First-principles data

r2SCAN+D4 gives NbTeBr₃ (P2/c) an energy to give off solid Br of 0.86 eV per atom and a mass that the first step gives off as Br of 11.6 %.

r2SCAN predicts that HfNiAl (P6̄2c) has a density of 9.48 g/cm³, an energy above competing phases of -76 meV/atom, a cohesive energy of 5.54 eV/atom and a states at Fermi level of 0.38 per eV per atom.